First-principles data

r²SCAN with HSE06 band edges predicts that a Cu self-interstitial (Cu_i) in Cu2SiSe3 (space group Cc, no. 9) (in the growth environment that most promotes this defect) (remark: further charges may be stable) has a defect formation energy at mid-gap of 1.32 eV. r²SCAN+rVV10 with HSE06 band edges gives Br incorporated on the Se sublattice (Br_Se) in Mg3Se2S (space group Cc, no. 9) (Wyckoff 4a (0.38, 0.08, 0.13), at the chemical potential limit that most favors the defect) a defect formation energy at mid-gap of -0.35 eV. r²SCAN+rVV10 with HSE06 band edges predicts that interstitial H (H_i) in lanthanum diarsenide (LaAs2) (space group P2_1/c, no. 14) (in the growth environment that most promotes this defect) (remark: further charges may be stable) has a defect formation energy at mid-gap of 1.30 eV. r²SCAN with HSE06 band edges gives a Zn-on-Mg antisite defect (Zn_Mg) in Mg2ZnO3 (space group P-3m1, no. 164) (in the growth environment that most promotes this defect) a defect formation energy at mid-gap of 0.28 eV.